## Co1 Ni1 Pd2 (R3m), (11-20) slab, 6.6 Å slab
PBEsol results
surface energy γ: 2.1 J/m^2

## Cd4 S4 Se1 Zn1 (Cm), neutral vacant sulfur site (Va_S) (site 3 of 4), 30-atom supercell
r2SCAN results
computed largest Eg near the Fermi energy: 1.562 eV
computed HOMO-LUMO energy gap ΔEHL: 1.562 eV

## Ni5 Pu1 (P6/mmm)
r2SCAN results
mean density of states in a window of roughly ±0.4 eV centred on EF: 1.287 states/eV per atom
spin polarisation of the electronic states near the Fermi level: 6.85 %
largest local magnetic moment (spin contribution): 4.482 μB

## Cu2 In1 Sc2 (P4/mbm), (100) slab, 3.6 Å slab
r2SCAN results
WF: 3.4 eV

## W2Mo3S2Se8, Al substituting for Mo (site 3 of 3) in a sheet, 1 in 6
PBEsol results
a-axis lattice constant: 3.249 angstrom
length of lattice vector b: 28.48 angstrom
out-of-plane distance between the outermost atoms: 3.544 angstrom
mean dopant–neighbour distance over the 6 closest atoms: 2.527 angstrom
relative change in area per atom: 1.726 %

## Cu2 Pt1 Zn3 (P-3m1), zinc-site magnesium (Mg_Zn) (next to 7 Cu, 1 Pt and 6 Zn), substitution level 1/18
MS0 results
remark: doubtful: it includes the strain energy of another functional's geometry
substitution energy E_sub: -0.2 eV

## Al1 Ir2 Ti1 Y1 (I-4m2)
MACE-MPA-0 (machine-learned potential) results
volume per atom: 19 Å³ per atom

## Hf1 Pt4 Sb4 Ti2 (I-42m), titanium-site tantalum (Ta_Ti), substitution level 1/8
r2SCAN results
a-axis lattice constant: 6.274 angstrom
c: 12.29 angstrom
mean dopant–neighbour distance over the 4 closest atoms: 2.629 angstrom
ΔV/V (per-atom volumes): 0.359 %